Computed values

According to RPA, on RPBE's structures, a (100)-oriented CaPt₃As surface in P4/nmm, #129 has a H adsorption energy (RPA) of -0.88 eV, a ΔE_ads of CO at the RPA level of -1.84 eV and a RPA adsorption energy of H relative to that of CO of 0.96 eV.